Computed values

Formula	System	Functional	Remark	Specific resistance added to the clean boundary's [fΩ m²]	Specific resistance [fΩ m²]	Mean electron reflection probability [%]	Landauer conductance per area [×10¹⁵ S/m²]
Al solute at the Σ7(0001) twist GB in hcp Ru	solute in place of Ru, solute density per area 2.26 nm⁻²	PBEsol + Landauer transport	the same calculation in r2SCAN missed its lab check on pure metals' clean boundaries; may not be converged	0.17	0.795	57.1	0.7185